| Formula | Symmetry | Case | Functional | Remark | Formation energy [eV] |
|---|---|---|---|---|---|
| Sn8Ni7 | P2/m, #10 | neutral Ni antisite on the Sn site (next to 7 Ni), 30-atom cell, Ni-rich | DFT (LDA) | doubtful: it includes the strain energy of another functional's geometry | 1.54 |